Computed values

Compound  Symmetry  Case  Method  Remark  Result
β-Si₃N₄(0001) (NH₂: 6.0/nm², NH: 6.0/nm²)  -  reaction B-N-H* + SiH2Cl2 → B-N-SiH2Cl* + HCl (next cycle's ligand exchange; following N-H* + BCl3 → N-BCl2* + HCl and then N-BCl2* + NH3 → N-BCl(NH2)* + HCl and then N-BCl(NH2)* + NH3 → N-B(NH2)2* + HCl; the grafted B is bonded to one NH of the surface), slab area 1.50 nm² per cell  transition-state theory on r2SCAN+rVV10  this method missed its lab check on barriers; the products lie above the transition state  log10 of the number of barrier crossings per second per free site from the gas at 1 Torr and 100 °C 2.5; log10 of the number of barrier crossings per second per free site from the gas at 1 Torr and 200 °C 2.1; log10 of the number of barrier crossings per second per free site from the gas at 1 Torr and 300 °C 1.9; log10 of the number of barrier crossings per second per free site from the gas at 1 Torr and 400 °C 1.8; log10 of the first-order rate constant in s⁻¹ for barrier crossing from the adsorbed state at 100 °C 6.4; log10 of the first-order rate constant in s⁻¹ for barrier crossing from the adsorbed state at 200 °C 7.8
amorphous InGaZnO₄ surface carrying 6.9 × 10¹⁴ OH/cm²  -  band of the Mo-O stretch of OH bonded to Mo (mixed with the bend of OH bonded to Ga; Mo-O stretch of O bonded to Ga and Mo; one mode per cell) at the reacting site after the step O-MoO2Cl* + H2O → O-MoO2(OH)* + HCl (earlier: MoO2Cl2 binds at O-H and loses Cl as HCl), supercell cross-section 1.2 nm²  r2SCAN+rVV10  such values missed their lab check in r2SCAN+rVV10; one small patch, and a learned potential made the glass; the product may have lower forms  harm. freq. 814 cm⁻¹
an O vacancy near the interface of amorphous SiO2 on β-Ga2O3(010)  -  3.7 Å into the β-Ga2O3 from interface 1, at a site bonded to 3 Ga  hybrid DFT (HSE06)  one site in one model  net spin moment, q = +2 0.00 Bohr magnetons; d_min(Ga–Ga) across the vacancy, q = +2 4.00 Å
otherwise H-covered Si(110)  -  band of the Si-H stretch of SiH bonded to Ge and two Si (one mode per cell) beside the reacting site before the step PH3(g) → PH2* + H* (at two bonded surface atoms (bare Ge and bare Ge)), 1.3 nm² cell  DFT-PBEsol  not checked against measurements  IR intensity per cell from the dynamic dipole normal to the surface 6.7 km/mol
V_O near the Al₂O₃/In₀.₅Ga₀.₅As(001) interface (As-terminated In₀.₅Ga₀.₅As)  -  3.6 Å into the amorphous Al2O3 from interface 2, the lower As-terminated (001) face of In0.5Ga0.5As against Al2O3, at a site bonded to 3 Al  HISS  one site in one model; one charge is only metastable; the glass itself may hold the carrier; includes a wider rearrangement of the stack; not converged with the cell's size; a lower structure may be missing; the same calculation in HSE06 missed its lab check  thermodynamic charge transition level ε(+2/0) referenced to the In₀.₅Ga₀.₅As valence band maximum 1.15 eV
diffusion of the pair of substitutional W and a vacancy on Si sites along the (011) twin boundary in MnP-type NiSi  -  -  DFT-PBEsol  not checked against measurements; a path might leave an antisite behind  migration energy barrier in the [100] direction 1.87 eV; migration energy barrier in the [011̄] direction 1.87 eV; migration barrier along the easiest direction, referenced to bulk 0.50 eV; migration barrier in the easiest direction minus the bulk's, plus the segregation energy -0.24 eV
a shorted capacitor of polar (Pca21) Hf0.5Zr0.5O2 (001) between Si-ended CoSi2(001) electrodes  -  8 cation planes thick, ordered alloy, fluorite-type CoSi2 strained to fit the film, abrupt single-domain model, polarization counted from cubic fluorite, with 1/2 O added for each outermost cation at its top interface, at the bottom electrode  r2SCAN+rVV10  this method missed its lab check; the electrode is strained by up to 5.1%; includes any change in the interface's bonding  Φn(P away from electrode) − Φn(P toward electrode) -0.23 eV; effective screening length -0.022 Å
hexagonal La₂O₃  P3̄m1, No. 164  Al_La–Hᵢ complex, charge -1, Cs symmetry, local vibrational mode: the 3rd highest of 7  PBEsol at r2SCAN's lattice  -  ω_harm (70-site cell, 1 k-point) 771 cm⁻¹
the product complex of the gas-phase abstraction Si(CH3)3(N(CH3)2) + F → Si(CH2)(CH3)2(N(CH3)2) + HF  -  doublet  ωB97X-D3(BJ)  -  length of the C–H bond that is cleaved in the reaction 3.03 Å; C-H Mayer bond order (bond broken by the reaction) 0.00; F-H bond distance (bond that forms during the reaction) 0.98 Å; Mayer bond order of the F–H bond formed in the reaction 0.83
polar orthorhombic HfO₂  Pca2₁, No. 29  La_Hf–Ta_Hf complex, charge -3, spin 1/2, about C1 symmetry, nucleus: Hf with 7 O at 2.05 to 2.20 Å, 3.44 Å from the atom with the most spin  hybrid DFT (HSE06)  hardly checked against measurements for such a metal; the electron may be partly the host's own; the isotropic part lacks core polarization  ¹⁷⁷Hf HFC principal value Aii (lowest in magnitude) 29.3 MHz; intermediate-magnitude principal value of the ¹⁷⁷Hf hyperfine tensor 30.6 MHz; ¹⁷⁷Hf principal hyperfine coupling constant (largest in magnitude) 31.9 MHz
diamond-cubic Ge  Fd3̄m, No. 227  point defect Ru_Ge, at the measured lattice, charge -1, spin 1/2, about C3v symmetry, nucleus: Ge with 4 Ge at 2.45 Å, 6.23 Å from the atom with the most spin, mean of 3 alike  DD-PBE0 on HSE06 geometries  sensitive to the k-mesh; rough, as it's sensitive to the k-mesh; the isotropic part lacks core polarization  isotropic hyperfine coupling A_iso of the ⁷³Ge nucleus -24.6 MHz; uniaxial part (A∥ − A_iso)/2 of the Ge-73 hyperfine tensor -0.82 MHz
MgZnO2 (Pmc21) with Hf on 12.5% of the Mg sites (2.6×10²¹ cm⁻³)  -  ordered alloy, periodic array of neutral dopants, at the undoped r2SCAN lattice, site symmetry m  DFT (r2SCAN)  not checked against measurements; the host is distorted throughout the cell  a-axis strain for a fully relaxed cell -0.063 %; lattice strain along b if the cell were freed 1.697 %; c-axis lattice strain upon cell relaxation 1.252 %; fractional lattice constant change divided by dopant number density 3.63 Å³; calculated shift in band-gap energy when only the dopants' lattice strain is included -0.119 eV
free-standing graphene with a four-atom hole (one C and its three neighbours) whose 6 rim atoms each carry one H  -  in a 74-atom periodic cell of the sheet  RPBE-D3(0) on r2SCAN+rVV10 geometries  -  total magnetic moment 2 Bohr magnetons
the reaction AlH(CH3)2* → AlH(CH3)* + CH3* on Al-terminated Al3Ta(110) precovered with 7.2 Br per nm²  -  1.4 nm² cell  r2SCAN+rVV10//rev-vdW-DF2  the same calculation in rev-vdW-DF2 missed its lab check on clean surfaces' barriers; the surface itself rearranges; the layer rearranges into a lower form than its reference; the layer has a lower arrangement that the search missed; counts from the reactant's rearranged layer; the top may be too high, as its layer is in a higher form than the reactant's; may include a further rebuilding of the surface  activation barrier relative to the adsorbed reactant 0.35 eV
gaseous Ge(SH)3  -  name: tris(sulfanyl)germanium  binary-encounter-Bethe (BEB) theory on G0W0 levels//ωB97X-D3(BJ)  not checked against measurements  total electron ionization cross section at 10 eV 0.283 Å²; total electron ionization cross section at 12 eV 1.54 Å²; total electron ionization cross section at 15 eV 4.22 Å²; total electron ionization cross section at 20 eV 8.44 Å²; total electron ionization cross section at 30 eV 13.5 Å²; total electron ionization cross section at 50 eV 16.6 Å²
bare MgO(100)  -  ordered monolayer of the sulfonic acid C12H26O3S (R-SO3H → RSO3* + H*, R = dodecyl, H* on a surface anion), 3.79 molecules per nm², 1 per cell  rev-vdW-DF2  not checked against measurements  energy of reaction per attached molecule starting from the unfunctionalised substrate and the gas (negative if downhill) -2.63 eV; ΔE_rxn per unit area (vs uncoated surface + gas, negative if exothermic) -10.0 eV/nm²
HfO₂ in the tetragonal P42/nmc phase with 3.12% calcium and 3.12% molybdenum substitution on the cation sublattice  -  zero stress, one Hf₃₀CaMoO₆₄ special quasirandom structure (SQS)  r2SCAN+rVV10  this method missed its lab check; linear only in small fields  orientationally averaged static dielectric constant, clamped cell 45.2; lowest principal clamped static permittivity ε^S 19.9; intermediate principal value of the clamped static dielectric tensor 55.1; highest principal static k value at fixed strain 60.5
(2×1)-reconstructed Si₀.₅Ge₀.₅(100) surface with each dimer atom terminated by one fluorine atom  -  etch step F2(g) → F (on a further Si and a further Ge) + F (on a further Si), with the surface's Si-Ge parted (the first reaction of F2 near the Si-Ge dimer bond of (*GeF)(*Si)2SiF), near the site: one Ge that starts bonded to F at 1.75, Si at 2.40, Si at 2.47 and Ge at 2.44 Å, 1.22 nm² cell  rev-vdW-DF2//r2SCAN+rVV10  r2SCAN+rVV10 missed its lab check on barriers; another bond may react more easily; one random arrangement of the alloy  activation barrier relative to the adsorbed reactants 0.01 eV; ΔETS vs. isolated reactants -0.14 eV; ΔE‡_rev 5.25 eV; overall activation energy (maximum energy increase from any state to any subsequent state) 0.01 eV
abstraction reaction Sn(CH₃)₄ + O → Sn(CH₂)(CH₃)₃ + OH in the gas phase  -  -  ωB97X-D3(BJ)  -  ΔS of reaction at 1 bar and 298 K 56.9 J/(mol K); reaction zero-point energy change ΔE_ZPE -14.3 kJ mol⁻¹
bare Mo(110)  -  Mo atom (bonded to 6 C, and to 4 Mo of the surface) of intact adsorbed Mo(C6H6)2, coverage 0.89 per nm²  r2SCAN ΔSCF on r2SCAN+rVV10 geometries  its lab check passed, but had no case like this; partly dissociated, with a bond stretched by over 18%; less sure for a transition metal in a compound  Mo 3d5/2 core-level binding energy relative to EF (calibrated against one experimental peak) 227.52 eV; Mo 3d5/2 binding energy shift relative to the substrate peak -0.38 eV; Mo 3d5/2 core-level shift excluding final-state screening, relative to the same line of the substrate -0.29 eV; screening component of the substrate-referenced molybdenum 3d5/2 binding-energy shift -0.09 eV
HfZrO₄  Pc, No. 7  La_Hf–Sc_Hf complex, polar orthorhombic phase, Hf and Zr in alternate (001) planes, charge -1, spin 1/2, about C1 symmetry, nucleus: Hf with 7 O at 2.05 to 2.20 Å, 3.12 Å from the atom with the most spin  hybrid DFT (HSE06)  this charge is never the stable one; the isotropic part lacks core polarization  ¹⁷⁷Hf HFC principal value Aii (lowest in magnitude) -7.78 MHz; intermediate-magnitude principal value of the ¹⁷⁷Hf hyperfine tensor -8.02 MHz; ¹⁷⁷Hf principal hyperfine coupling constant (largest in magnitude) -8.69 MHz
clean Re(0001) single-crystal surface  -  ordered monolayer of the amine C12H27N (R-NH2 → RNH2*, R = dodecyl)  optB88-vdW on rev-vdW-DF2 geometries  this kind of calculation missed its lab check  surface density that minimises the energy per adsorbed molecule (3.81, 4.36 and 5.08 compared) 3.81 molecules/nm²
interstitial Cl in amorphous In-Ga-Zn oxide (In:Ga:Zn = 1:2:1)  -  charge -1, as a chloride ion, with Cl bonded to Zn at 2.30 Å, In at 2.82 Å  DFT (r2SCAN)  a learned potential made the glass  maximum harmonic wavenumber ν̃_max of the defect atoms, host held fixed 296 cm⁻¹; QTAIM charge of that Cl atom -0.70 e
a-In-Zn-O (cation ratio In:Zn = 1:3)  -  In atom (with a share of the trapped electrons; neighbours O at 2.12, 2.17, 2.25 and 2.30 Å; nearest metal In at 2.85 Å; 4.11 Å from the defect) at interstitial H (charge -1; as a hydroxyl; nearest metals Zn at 2.5 Å, In at 2.5 Å, Zn at 2.6 Å, In at 2.7 Å and Zn at 2.7 Å)  HSE06 on r2SCAN geometries  such values missed their lab check, which had only other elements; a learned potential made the glass; it may ionize in a larger cell; metals trap two of the electrons, and in HSE06 such forms are almost never as stable as charge +1; the sign means little, as η is near 1  nuclear quadrupole interaction constant C_Q(¹¹⁵In) 259 MHz; ηQ 0.85
a-In-Zn-O (cation ratio In:Zn = 1:5)  -  O atom (bonded to 4 Zn; 3.13 Å from the defect) at an O vacancy with one H 2.3 Å away (charge -1; as H on metal; the missing O was bonded to 1 In and 4 Zn; the metals nearest to the vacant site are Zn at 1.5 Å, Zn at 1.7 Å, Zn at 2.0 Å, Zn at 2.4 Å and In at 2.4 Å)  HSE06 on r2SCAN geometries  such values missed their lab check; a learned potential made the glass; it may ionize in a larger cell; metals trap two of the electrons, and in HSE06 such forms are almost never as stable as charge +1  oxygen-17 quadrupolar coupling C_Q 3.02 MHz
Si₂N₂O  Cmc2₁, No. 36  C_N–N_O complex, most favourable atomic arrangement for each defect charge  DFT (r2SCAN)  the supercell may bias an open shell's anisotropy; not checked against measurements  slope of defect formation energy vs. (001) biaxial tensile strain, charge state +1, Fermi level at VBM 139 meV/%; first derivative of the defect formation energy with respect to tensile strain, [100] uniaxial stress, q = +1, Fermi level pinned at the top of the valence band 131 meV/%
Si vacancy near the interface of nitrided SiO2 on Si0.75Ge0.25(110) strained to Si  -  in the Si₀.₇₅Ge₀.₂₅, 8.5 Å away from interface 1, site bonded to 3 germanium and 1 silicon atoms  hybrid DFT (HSE06)  one site in one model  net spin moment, q = 0 0.00 Bohr magnetons; shortest Si-Ge distance across the vacancy in charge state 0 2.87 Å
zinc-blende GaAs  -  C_As–V_As complex, C1-symmetric defect with net charge 0  DFT (r2SCAN)  -  average distance between the defect C and its 3 neighbouring Ga atoms in a supercell of 64 lattice sites sampled at a single k-point 2.034 Å; total spin magnetic moment 0 Bohr magnetons
monoclinic Ga₂O₃  -  Ca_Ga–In_Ga complex, charge 0, spin 1/2, on the Ga site with 6 O at a mean 2.00 Å and the Ga site with 6 O at a mean 2.00 Å, about C1 symmetry, nucleus: In with 6 O at 2.08 to 2.21 Å, part of the defect, 5.03 Å from the atom with the most spin  hybrid DFT (HSE06)  the isotropic part lacks core polarization  ¹¹⁵In HFC tensor principal value closest to zero -2.23 MHz; ¹¹⁵In A-tensor principal component (middle in magnitude) -2.92 MHz; largest-magnitude principal component of the indium-115 hyperfine interaction -2.93 MHz
interstitial O in amorphous In-Zn-O with an In/Zn atomic ratio of 2/1  -  site hosting a peroxide (O₂²⁻) unit at defect charge 0, one O lying 2.11 and 2.23 Å from two In atoms, the other 1.97 Å from Zn and 2.20 Å from In  hybrid DFT (HSE06)  a learned potential made the glass; not checked against measurements, and a related check on crystals missed; one site in one model; includes a lasting rearrangement of the glass  (0/2−) thermodynamic transition level above the valence band edge 1.23 eV
Bi₃SbTe₆  R3̄m, No. 166  point defect Ruᵢ, ordered alloy  hybrid DFT (HSE06)  a lower state may be missing; this method missed its lab check  highest thermodynamically stable charge state 2 e; lower limit of the stable charge states 0.00 e
Sc at the coincidence interface of Mo(001) with TiN(001)  -  substituting on the most compressed Mo site, one solute atom per 0.79 nm², matched at 8:9 surface cells, rotated by 45°, TiN strained by -0.7% and -0.7%  DFT (r2SCAN)  not checked against measurements; an idealized interface, with no sites tried inside the TiN  segregation energy relative to a substitutional site in bulk Mo (negative = favorable segregation) 0.13 eV